TaTe$_{3}$ in P2$_{1}$/m, no. 11 | r2SCAN+rVV10 | nearest neighbours (Ta–Te) 2.82 Å
Mn$_{5}$O$_{24}$P$_{6}$V in P1, no. 1 | r2SCAN+U | nearest neighbours (P–O) 1.49 Å | nearest neighbours (Mn–O) 1.85 Å | nearest neighbours (V–O) 1.85 Å
Y2Rh5B4 in Fmmm | r2SCAN | nearest neighbours (Rh–B) 2.10 Å | nearest neighbours (Y–B) 2.95 Å
Rh$_{2}$Sn$_{4}$Zn in R-3m, no. 166 | r2SCAN | nearest neighbours (Rh–Zn) 2.56 Å | nearest neighbours (Rh–Sn) 2.70 Å
BaCdLaNbO$_{6}$ in P1, no. 1 | r2SCAN | nearest neighbours (Nb–O) 1.95 Å | nearest neighbours (Cd–O) 2.25 Å | nearest neighbours (La–O) 2.41 Å | nearest neighbours (Ba–O) 2.59 Å
K2PaU2S6 in C2/m | r2SCAN+rVV10 | nearest neighbours (Pa–S) 2.74 Å | nearest neighbours (U–S) 2.80 Å | nearest neighbours (K–S) 3.20 Å
C6H22N4O16P4Zn4 in P-1 | r2SCAN+rVV10 | nearest neighbours (N–H) 1.03 Å | nearest neighbours (H–C) 1.09 Å | nearest neighbours (P–O) 1.52 Å | nearest neighbours (Zn–O) 1.92 Å
Ag$_{2}$SeTe$_{2}$ in P-1, no. 2 | r2SCAN+rVV10 | nearest neighbours (Te–Se) 2.62 Å | nearest neighbours (Ag–Se) 2.68 Å | nearest neighbours (Ag–Te) 2.70 Å
La2RhZn2 in C2/m | r2SCAN | nearest neighbours (Zn–Zn) 2.53 Å | nearest neighbours (Rh–Zn) 2.60 Å | nearest neighbours (La–Rh) 2.90 Å
Li$_{2}$Se$_{4}$SnZr in P2/m, no. 10 | r2SCAN | nearest neighbours (Zr–Se) 2.69 Å | nearest neighbours (Li–Se) 2.73 Å | nearest neighbours (Sn–Se) 2.90 Å
ordered TaW$_{2.5}$Mo$_{2.5}$ in C2/m, no. 12 | r2SCAN | nearest neighbours (W–Mo) 2.70 Å | nearest neighbours (Mo–Mo) 2.75 Å | nearest neighbours (Ta–W) 2.76 Å
Cd$_{2}$F$_{6}$Ni in P4$_{2}$/mnm, no. 136 | r2SCAN+U | nearest neighbours (Ni–F) 2.01 Å | nearest neighbours (Cd–F) 2.21 Å